Simulation summary

DFT (PBE) run on HfZr2O6 (P-3m1), at a pressure of 8 GPa finished: CBM effective mass = 0.88 m0
PBE+D3(BJ) run on Cd2ZnCl6 (P-3m1) finished: CBM effective mass = 0.37 m0